Calculated properties

According to HSE06, polar o-ZrO2 co-doped on the cation sublattice with Ge (6.25%) and Ce (6.25%) (stress-free, one quasi-random Zr28Ge2Ce2O64 cell, single domain, axis 1 the long one and 3 along the polarization as counted from fluorite) (remark: not checked against measurements; the polar phase is strongly distorted) has an elastic constant C11 of 244 GPa, an elastic constant C22 of 361 GPa, an elastic constant C33 of 384 GPa, an elastic constant C23 of 130 GPa, an elastic constant C13 of 85 GPa and an elastic constant C12 of 100 GPa.
At the r2SCAN with semicore states level, a Ga atom (bonded to 5 O at 1.88 to 2.15 Å) in a-InGaZnO (In:Ga:Zn = 1:4:1) (defect-free, quenched sample 7) (remark: such values missed their lab check; a learned potential made the glass; the sign means little, as η is near 1) shows a ⁷¹Ga quadrupolar coupling constant C_Q of 20.3 MHz.
At the PBE0-D3(BJ)//ωB97X-D3(BJ) level, the gas-phase dissociative ionization e⁻ + AlCl2(iPr-amd) → AlCl2 + iPr-amd⁺ (rearranged) + 2 e⁻ (iPr-amd: N,N'-diisopropylacetamidinato) (remark: not checked against measurements) shows a 0 K thermochemical limit for the reaction of 10.88 eV.
According to r2SCAN on a learned potential's geometries, an excess bromine atom in a-Ti37Al27C36 (mean over cells) (remark: the chain of hops may not join up in DFT; a learned potential made the glass) has an average hopping distance along the lowest-barrier endless path of 1.3 angstrom.
According to r2SCAN + T-matrix and Boltzmann transport, C-site Ta in 4H-carborundum (4H polytype, quasi-cubic (k) C site, charge +2, 1 unpaired electron, Ta relaxed off the site, no free-carrier scattering, averaged over directions) (remark: this method missed its lab check on dopants that give free carriers; the defect's scattering is probably a little low; leaves out scattering by the defect's spin or reorientation) has a κph (T = 300 K, n_def = 1 × 10¹⁷ cm⁻³) of 423 W/(m·K), a lattice thermal conductivity (LTC) with 1 × 10^18 defects/cm^3 at room temperature of 382 W/(m·K), a phonon thermal conductivity at room temperature and a defect density of 1 × 10¹⁹ cm⁻³ of 248 W/(m·K) and a lattice thermal conductivity at room temperature for a defect concentration of 1 × 10²⁰ cm⁻³ of 93.8 W/(m·K).
According to r²SCAN, a Zn atom (bonded to 4 O; 3.15 Å from the defect) at an O vacancy (charge +2; the missing O was bonded to 2 Ga and 1 Zn; nearest metals Zn at 1.7 Å, Ga at 2.2 Å, Ga at 2.6 Å, Ga at 3.1 Å and Zn at 3.1 Å) in amorphous gallium zinc oxide with an atomic Ga:Zn ratio of 2:1 (remark: such values missed their lab check; a learned potential made the glass; includes a lasting rearrangement of the glass) has a ⁶⁷Zn quadrupolar coupling constant C_Q of -22.8 MHz and an asymmetry ηQ of the quadrupole coupling tensor of 0.85.
According to HSE06 ΔSCF on r2SCAN+rVV10 geometries, an N atom (in C4H12N2Zr; bonded to 2 C and Zr, and to Hf of the surface) of the adsorbed product of the step O-H* + O-Zr(NMe2)3* → (O)2Zr(NMe2)2* + HNMe2 (earlier: Zr(NMe2)4 binds at O-H and loses NMe2 as HNMe2) on hydroxylated m-HfO2(-111) with terminal and bridging OH coverages of 2.3 and 2.3 nm⁻² (coverage 0.76 per nm²) (remark: not checked against measurements; the product may have lower forms) has a ΔBE(N 1s) relative to N bound to 2 C and Zr in Zr(NMe2)4(g) of 0.20 eV.
At the TASK on r2SCAN+rVV10 geometries level, S-doped 2H-WSe2 (P63/mmc, 6.25% of Se sites substituted, 2.0×10²¹ cm⁻³) (bulk layered crystal, periodic array of neutral dopants, at the undoped r2SCAN+rVV10 lattice, no spin-orbit coupling) (remark: not checked against measurements) shows a zone-folding-corrected conduction-band group velocity relative to the undoped band's, at the Fermi level that one electron per dopant would give of 0.99, a spectral weight retained by the unfolded CB at the energy that one electron per dopant would fill it to of 89 %, a site-projected CB weight on S (at the filling level for 1 electron/dopant) of 2.2 % and a projection of the pristine host conduction band onto the atom the dopant replaces, at the Fermi energy assuming one electron per dopant of 2.3 %.
According to B3LYP-D4/C-PCM, the second transition state in the aqueous cleavage of the Si-C bond of SiF3-CH=CH2 (a cluster model of a low-k film, as made or after a plasma) by OH⁻ (3 further explicit waters, etchant at 1 mol/L, associative path; at this point: Si-O forms) has a silicon–carbon separation along the bond to the leaving group of 1.893 angstrom, an abs(ν_imag) of 65 cm⁻¹, a length of the partially formed Si-O bond of 2.883 angstrom and an angle between the forming bond and the leaving-group bond of 83 °.
At the r2SCAN+rVV10 on rev-vdW-DF2 geometries level, an ordered monolayer of the carboxylic acid C13H23F3O2 (R-COOH → RCOO* + ½ H2, R = 12,12,12-trifluorododecyl) on bare Pt(111) (3.75 molecules per nm², 1 per cell) (remark: this kind of calculation missed its lab check; such changes were mostly too negative) shows a work function shift ΔΦ on coating of -0.96 eV.
According to HSE06 on r2SCAN geometries, an O atom (bonded to 3 Ga; 3.19 Å from the defect) at an O vacancy (charge +2; the missing O was bonded to 3 Ga; nearest metals Ga at 1.6 Å, Ga at 2.0 Å, Ga at 2.1 Å, In at 2.9 Å and Ga at 3.6 Å) in amorphous indium gallium oxide with an atomic In:Ga ratio of 1:5 (remark: such values missed their lab check; a learned potential made the glass) has a ¹⁷O QCC (C_Q) of 6.17 MHz.
At the r2SCAN+rVV10 level, the etch step (*Ge)3GeBr + H2O(g) → (*Ge)2GeBr(OH) + *GeH (H2O breaking the Ge-Ge back bond) on Ge(111), with one Br on each top Ge atom (1.25 nm² cell) (remark: this method missed its lab check on barriers) shows a forward activation barrier starting from the adsorbed reactant of 2.63 eV, a transition-state energy relative to the separated reactants of 2.46 eV, a reverse activation barrier, Ea,rev of 1.15 eV and a max_(i<j) (Ej − Ei) along the reaction path of 2.63 eV.